{"compound": "low-density amorphous InGaZnO4 (4.75 g/cm³)", "system": "O atom (neighbours Ga at 1.88 Å (which has 4 O), Ga at 2.03 Å (5 O), In at 2.22 Å (5 O), In at 2.27 Å (5 O)), no defects, quench #3, broadening = 1 eV, energy calibrated to expt. ZnO peak", "method": "LAK with a full core hole on r²SCAN geometries", "remark": "such values missed their lab check; a learned potential made the glass", "leading-edge position of the O K-edge XAS at σ_abs = 0.25 Mb [eV]": 532.03, "absorption-weighted mean photon energy ⟨E⟩ at the O K edge from 528 to 548 eV [eV]": 538.84, "location of the 1st of 5 maxima in the O K-edge absorption cross-section [eV]": 534.0, "energy of the 2nd of 5 peaks in the O K-edge XANES [eV]": 535.6, "E_peak (O K-edge absorption, peak 3 of 5) [eV]": 538.6, "O K-edge NEXAFS peak position (4th of 5) [eV]": 540.4}